{"formula": "TaCu2Zn", "sg": "P4mm", "xc": "DFT-r2SCAN", "D(EF) with spin-orbit interaction [per eV per atom]": 0.49, "SOC-corrected cohesive energy [eV atom⁻¹]": 4.18}
{"formula": "BaSe₂F₁₀", "sg": "C2/c", "xc": "DFT-HSE06", "theoretical band gap [eV]": 6.4}
{"formula": "SnNp₃K₂S₈", "sg": "R3m", "xc": "r2SCAN+rVV10", "average volume per atom [Å³/atom]": 31}
{"formula": "PaHSeCl", "sg": "R3m", "xc": "r2SCAN+rVV10", "(ρλ)_max (worst transport axis) [×10⁻¹⁶ Ω m²]": 223, "spin polarization P of the electric current [%]": 100}
{"formula": "MoTa₂Ti₆", "sg": "P3̄", "xc": "DFT-r2SCAN", "Im ε_inter at ħω = 3 eV": 19, "Im ε_inter at ħω = 5 eV": 11}
{"formula": "Al₄Pt₄Pd₅", "sg": "I4/m", "xc": "DFT-r2SCAN", "real part of the relative permittivity at 633 nm": -7.3, "optical dielectric constant (imaginary part, 633 nm)": 19}
{"formula": "Na₂Mg₂(C₂O₄)₃·2H₂O", "sg": "P2₁/c", "xc": "r2SCAN+rVV10", "principal component of the electric field gradient at the sodium site [×10²¹ V/m²]": -0.92, "(Vxx − Vyy)/Vzz at the Na site": 0.26, "absolute value of eQV_zz/h at the sodium nucleus [MHz]": 2.32, "highest zero-field quadrupole resonance frequency of the Na nuclei [MHz]": 1.17, "principal component of the electric field gradient at the magnesium site [×10²¹ V/m²]": 1.16, "(Vxx − Vyy)/Vzz at the Mg site": 0.35}
{"formula": "CaCO₃-IIIb", "xc": "DFT-r2SCAN", "electron m* at 17° relative to the a axis [mₑ]": 2.3, "conduction-band effective mass at 15° to the b direction [mₑ]": 2.7, "electron mass 22° off the ab-plane normal [mₑ]": 4.0}
{"formula": "TlScS₂O₈", "sg": "C2/m", "xc": "r2SCAN + SOC", "r2SCAN gap with SOC [eV]": 5.04}
{"formula": "BiSn₄In₃", "sg": "Pmn2₁", "xc": "DFT-r2SCAN", "heat of formation [eV atom⁻¹]": 0.1}
{"formula": "MoMg₂SrN₄", "sg": "Pmn2₁", "xc": "DFT-r2SCAN", "principal component of the electric field gradient at the strontium site [×10²¹ V/m²]": 5.37, "(Vxx − Vyy)/Vzz at the Sr site": 0.87, "absolute value of eQV_zz/h at the strontium nucleus [MHz]": 39.6, "highest zero-field quadrupole resonance frequency of the Sr nuclei [MHz]": 6.18, "principal component of the electric field gradient at the magnesium site [×10²¹ V/m²]": 0.95, "(Vxx − Vyy)/Vzz at the Mg site": 0.10}
{"formula": "Rh₂Zr₆N", "sg": "P2₁/c", "xc": "DFT-r2SCAN", "mean Zr Bader volume [Å³]": 17.6, "mean Rh Bader volume [Å³]": 27.4, "mean N Bader volume [Å³]": 12.6}